[DFT (r2SCAN)] SnGeN₂ (space group Ima2), Al incorporated on the Sn sublattice, 1/8 substitution: total spin moment ms of the cell = 1 Bohr magnetons, largest local spin magnetic moment μ_spin = 0.059 Bohr magnetons
[HISS] (010) Rb₂CuTaSe₄ surface (space group Fddd), thickness t = 10.4 Å: ionisation energy = 5.33 eV
[PBEsol+D3(BJ)] (010) Ga₃NP₂ surface (space group Imm2), thickness t = 21.9 Å: EA = 4.94 eV
[DFT (r2SCAN)] HgZn₂SSe₂ (space group P1): Voigt–Reuss–Hill shear modulus = 24.69 GPa, VRH Young's modulus = 65.52 GPa, ν_VRH = 0.327, aggregate compressional wave velocity VP = 3.961 km/s, vt (polycrystal) = 2.009 km/s, Debye temperature from elastic wave velocities = 233.8 K
[DFT (r2SCAN)] FeZrAs2 (space group P4/nmm): average DOS within approximately ±0.4 eV of the Fermi level = 0.507 states/eV per atom
[DFT (r2SCAN)] NbTi₅C₆ (space group P-3m1): a-axis length = 3.083 Å, unit-cell edge length c = 15.07 Å
[hybrid DFT (HSE06)] CoPtO₄ (space group I4₁md): average DOS within approximately ±0.4 eV of the Fermi level = 0.131 states/eV per atom, degree of spin polarisation around EF = -94.69 %, largest local spin magnetic moment μ_spin = 0.325 Bohr magnetons
[r2SCAN+SOC] Sr2LaCu9 (space group C2/m), neutral La-on-Sr antisite, 36-atom cell, from the pure elements (remark: doubtful: it includes the strain energy of another functional's geometry): defect formation enthalpy ΔHf = -0.44 eV
[HSE12s] vacancy-ordered double perovskite Cs2HfBr6 (space group Fm-3m), (111) surface, 12.4 Å film (remark: doubtful: it includes the strain energy of another functional's geometry): specific surface energy = 0.05 J m-2
[SG4] Zn₄P₂Sb₃As₃ (space group P1) (remark: doubtful: it includes the strain energy of another functional's geometry): energy of mixing ΔE_mix (reference states: Zn₂PSb₃ and Zn₂PAs₃, both in space group Cmc21) = -5.313 meV/atom
[DFT (r2SCAN)] Y₂GeSb (space group Cmcm): cell volume per atom = 26.4 Å³ per atom
[hybrid DFT (HSE06)] ZrMn₂B₂ (space group I4/mmm), neutral Zr-site vacancy, calculated in a cell of 25 atoms: average DOS within approximately ±0.4 eV of the Fermi level = 0.401 states/eV per atom, degree of spin polarisation around EF = -13.98 %, total spin moment ms of the cell = 29.64 Bohr magnetons, largest local spin magnetic moment μ_spin = 3.209 Bohr magnetons
[r2SCAN+rVV10] (010) MnSbS₂Cl surface (space group Pnma), thickness t = 7.5 Å (remark: not the ground state): ionisation energy = 5.57 eV
[HISS] MgCd₂O₃ (space group Cc): computed energy gap = 2.81 eV
[DFT (r2SCAN)] Sc₂TaNbO₈ (space group P2), neutral interstitial Nb, calculated in a cell of 24 atoms: greatest distance moved by any host atom = 0.176 Å
[r2SCAN+SOC] (110) Y₅Ru₄Ga surface (space group P4/mmm), thickness t = 9.6 Å: electron work function = 3.57 eV